Formula  Symmetry  Case  Theory  Effective mass of electrons [m_0]
Sc2Ti2O7  C2/m, No. 12  +0.75% (010) biaxial strain  PBEsol  2.89